clean monoclinic HfO$_{2}$(001) surface, surface Hf atom (bonded to 4 O, and to 2 O of the adsorbate; 0.8 Å below the adsorbate-free surface's top heavy atom) beside intact adsorbed CoCp(CO)2, adsorbed at an areal density of 0.95/nm² | r2SCAN ΔSCF on r2SCAN+rVV10 geometries (remark: its lab check passed, but had no case like this; the surface is metastable, as it has a lower form; a bond of the surface opens; less sure for a transition metal in a compound) | Hf 4f7/2 CLS in the initial-state approximation, relative to the substrate peak -0.22 eV